crystal; symmetry; case; method; remark; result; experiment
Zr3InB4; Pmmm; -; r2SCAN; -; "density ρ 6.803 g/cc; avg. NN distance rNN 2.195 Å; length of lattice vector a 3.176 Å; unit-cell parameter b 3.539 Å; cell parameter along the c axis 9.377 Å; average Zr-site bond length (first coordination sphere) 2.543 Å"; -
Ba2CaTe3; P-3m1, No. 164; -; r2SCAN; -; "density ρ 4.828 g/cc; avg. NN distance rNN 3.386 Å; length of lattice vector a 4.830 Å; cell parameter along the c axis 11.88 Å; ⟨d⟩ from the Te site to its 6 NNs 3.423 Å"; -
Pb2CGe; I-42d; -; r2SCAN; -; "density ρ 8.425 g/cc; avg. NN distance rNN 2.438 Å; length of lattice vector a 5.884 Å; cell parameter along the c axis 11.37 Å; ⟨d⟩ from the Pb site to its 2 NNs 2.344 Å"; -
In3GaAs4; P-4m2, No. 115; -; r2SCAN; -; "density ρ 5.487 g/cc; avg. NN distance rNN 2.582 Å; length of lattice vector a 4.243 Å; cell parameter along the c axis 12.00 Å; ⟨d⟩ from the As site to its 4 NNs 2.599 Å"; -
Cd3Ga3Sb3Se2S; Cm, No. 8; -; HSE06; -; "density ρ 5.370 g/cc; avg. NN distance rNN 2.523 Å; length of lattice vector a 7.470 Å; unit-cell parameter b 12.94 Å; cell parameter along the c axis 7.475 Å; cell angle beta (conventional cell) 109.4 °"; -
LaThSe4Cl4; C2, No. 5; -; r²SCAN+D3(BJ); -; "density ρ 4.665 g/cc; avg. NN distance rNN 2.579 Å; length of lattice vector a 6.867 Å; unit-cell parameter b 14.21 Å; cell parameter along the c axis 6.748 Å; cell angle beta (conventional cell) 116.4 °"; -
La3GeSeS; C2, No. 5; -; r2SCAN; -; "density ρ 5.829 g/cc; avg. NN distance rNN 3.028 Å; average distance between Se and its 6 nearest neighbours 3.086 Å; average distance between S and its 6 nearest neighbours 3.039 Å"; -
Pt3Te5Se; R3; -; r²SCAN+D3(BJ); -; "density ρ 9.936 g/cc; avg. NN distance rNN 2.641 Å; length of lattice vector a 6.911 Å; cell parameter along the c axis 15.79 Å; average distance between Se and its 3 nearest neighbours 2.586 Å; average distance between Te and its 3 nearest neighbours 2.687 Å"; -
SrClI; C2/m; -; rVV10; -; "density ρ 3.805 g/cc; avg. NN distance rNN 3.045 Å; average distance between Cl and its 3 nearest neighbours 2.895 Å"; SrClI (phase not stated): density = 4.1 g/cm³ (Eu2+-doped)
MgCdCu2; Fm-3m, No. 225; -; r2SCAN; -; "density ρ 7.162 g/cc; avg. NN distance rNN 2.708 Å; length of lattice vector a 6.255 Å; ⟨d⟩ from the Cd site to its 12 NNs 2.848 Å"; -
NbVFe; Imma, No. 74; -; r2SCAN; -; "density ρ 8.044 g/cc; avg. NN distance rNN 2.541 Å; length of lattice vector a 4.897 Å; unit-cell parameter b 5.061 Å; cell parameter along the c axis 6.653 Å; ⟨d⟩ from the V site to its 6 NNs 2.431 Å"; -
ZrAu3; P63/mmc; -; r2SCAN; -; "density ρ 15.29 g/cc; avg. NN distance rNN 2.920 Å; length of lattice vector a 6.042 Å; cell parameter along the c axis 4.685 Å; ⟨d⟩ from the Au site to its 12 NNs 2.971 Å"; -
SrMgSn2Al; I-4m2, No. 119; -; r2SCAN; -; "density ρ 4.609 g/cc; avg. NN distance rNN 3.002 Å; length of lattice vector a 4.535 Å; cell parameter along the c axis 13.19 Å; ⟨d⟩ from the Sn site to its 5 NNs 2.910 Å"; -
Rh2Sn3Ge; Fmm2, No. 42; -; r2SCAN; -; "density ρ 9.365 g/cc; avg. NN distance rNN 2.744 Å; length of lattice vector a 5.660 Å; unit-cell parameter b 8.841 Å; cell parameter along the c axis 8.994 Å; ⟨d⟩ from the Ge site to its 15 NNs 3.178 Å"; -
Mo3Pt; P2/m, No. 10; -; r2SCAN; -; "density ρ 12.92 g/cc; avg. NN distance rNN 2.668 Å; length of lattice vector a 2.676 Å; unit-cell parameter b 4.205 Å; cell parameter along the c axis 5.575 Å; cell angle beta (conventional cell) 98.40 °"; -
InAlB2Sb3P; Pmm2; -; r2SCAN; -; "density ρ 5.155 g/cc; avg. NN distance rNN 2.302 Å; length of lattice vector a 3.857 Å; unit-cell parameter b 8.041 Å; cell parameter along the c axis 5.813 Å; average distance between P and its 2 nearest neighbours 2.041 Å"; -
Cd2Sc3InO8; R-3m, No. 166; -; r2SCAN; -; "density ρ 5.394 g/cc; avg. NN distance rNN 2.137 Å; length of lattice vector a 6.393 Å; cell parameter along the c axis 15.72 Å; average distance between In and its 6 nearest neighbours 2.179 Å; average distance between Sc and its 6 nearest neighbours 2.124 Å"; -
EuPtAgGe2; I-4m2, No. 119; -; PBEsol; not the ground state; "density ρ 10.34 g/cc; avg. NN distance rNN 2.663 Å; length of lattice vector a 4.327 Å; cell parameter along the c axis 10.30 Å; ⟨d⟩ from the Eu site to its 16 NNs 3.330 Å"; -
In3GaP4; Amm2, No. 38; -; r2SCAN; -; "density ρ 4.588 g/cc; avg. NN distance rNN 2.462 Å; length of lattice vector a 4.095 Å; unit-cell parameter b 8.197 Å; cell parameter along the c axis 11.60 Å; ⟨d⟩ from the P site to its 4 NNs 2.511 Å"; -
SnPtS2Se2; Cm, No. 8; -; rev-vdW-DF2; -; "density ρ 6.600 g/cc; avg. NN distance rNN 2.491 Å; length of lattice vector a 12.89 Å; unit-cell parameter b 3.720 Å; cell parameter along the c axis 6.431 Å; cell angle beta (conventional cell) 119.0 °"; -
RuPt5; Cmmm; -; r2SCAN; -; "density ρ 19.88 g/cc; avg. NN distance rNN 2.742 Å; length of lattice vector a 3.896 Å; unit-cell parameter b 11.81 Å; cell parameter along the c axis 3.909 Å; ⟨d⟩ from the Pt site to its 12 NNs 2.771 Å"; -
PbGe; Pmm2; -; r2SCAN; -; "density ρ 7.273 g/cc; avg. NN distance rNN 2.694 Å; length of lattice vector a 4.367 Å; unit-cell parameter b 4.498 Å; cell parameter along the c axis 13.01 Å; ⟨d⟩ from the Pb site to its 4 NNs 2.808 Å"; -
Mn5Os; Cmmm, No. 65; -; PBEsol; doubtful; "density ρ 11.37 g/cc; avg. NN distance rNN 2.483 Å; length of lattice vector a 3.588 Å; unit-cell parameter b 10.73 Å; cell parameter along the c axis 3.529 Å; ⟨d⟩ from the Os site to its 12 NNs 2.536 Å"; -
InGa3Sb2As2; Amm2, No. 38; -; r2SCAN; -; "density ρ 5.470 g/cc; avg. NN distance rNN 2.559 Å; length of lattice vector a 4.238 Å; unit-cell parameter b 8.524 Å; cell parameter along the c axis 12.06 Å; ⟨d⟩ from the Ga site to its 4 NNs 2.580 Å"; -
Rh2InSn3; Fmm2, No. 42; -; PBEsol; -; "density ρ 9.701 g/cc; avg. NN distance rNN 2.780 Å; length of lattice vector a 5.624 Å; unit-cell parameter b 9.152 Å; cell parameter along the c axis 9.002 Å; average distance between Sn and its 15 nearest neighbours 3.210 Å"; -
Ba2BN2Br; R-3m, No. 166; -; r2SCAN; -; "density ρ 4.271 g/cc; avg. NN distance rNN 2.143 Å; length of lattice vector a 4.390 Å; cell parameter along the c axis 27.49 Å; ⟨d⟩ from the Br site to its 6 NNs 3.475 Å"; -
CaAu4ZnIn; I-4m2, No. 119; -; PBEsol; -; "density ρ 12.61 g/cc; avg. NN distance rNN 2.790 Å; length of lattice vector a 7.008 Å; cell parameter along the c axis 5.406 Å; ⟨d⟩ from the Ca site to its 20 NNs 3.437 Å"; -
Zr3CuGa5; P-62m, No. 189; -; r2SCAN; -; "density ρ 7.421 g/cc; avg. NN distance rNN 2.603 Å; length of lattice vector a 6.758 Å; cell parameter along the c axis 3.880 Å; ⟨d⟩ from the Cu site to its 9 NNs 2.599 Å"; -
MgZrIrIn; F-43m, No. 216; -1.5% biaxial strain in the (001) plane; r2SCAN; -; "density ρ 9.844 g/cc; avg. NN distance rNN 2.851 Å; min. Ir–1NN distance 2.851 Å; maximum first-shell Ir–neighbour separation r_max 2.851 Å; strain component in the direction normal to (001) 2.340 %"; -
CdIn2GeSb2As2; Fmm2, No. 42; -; PBEsol; -; "density ρ 5.665 g/cc; avg. NN distance rNN 2.588 Å; length of lattice vector a 8.793 Å; unit-cell parameter b 8.812 Å; cell parameter along the c axis 12.23 Å; average distance between As and its 4 nearest neighbours 2.621 Å"; -
TiNb2Ga; P42/mmc, No. 131; -; r2SCAN; -; "density ρ 7.461 g/cc; avg. NN distance rNN 2.617 Å; length of lattice vector a 5.098 Å; cell parameter along the c axis 5.196 Å; ⟨d⟩ from the Ga site to its 12 NNs 2.868 Å"; -
Pb3Zn3Te4Se2; P1; -; rVV10; -; "density ρ 6.100 g/cc; avg. NN distance rNN 2.702 Å; length of lattice vector a 7.450 Å; unit-cell parameter b 7.453 Å; cell parameter along the c axis 8.748 Å; average distance between Se and its 3 nearest neighbours 2.642 Å"; -